Simulation summary

Compound; Symmetry; Case; Theory; Result
CoMn₂Ge; F4̄3m, cubic; point defect Pd_Ge, sublattice concentration 1/8; r2SCAN meta-GGA; "lattice constant a 5.924 Å; mean distance from the doped site to its 8 nearest neighbours 2.616 Å; change in volume per atom -1.160 %"
Co5Ni4; I4/mmm; -; r2SCAN meta-GGA; "lattice constant a 7.373 Å; lattice constant c 10.55 Å"